NH<sub>3</sub> on unpassivated, bare Nb(110), coverage 0.81 × 10¹⁴ cm⁻², molecular state | r2SCAN+rVV10 | shortest bond from adsorbate N to surface Nb 2.33 Å | largest change in N-H bond length on adsorption 0.004 Å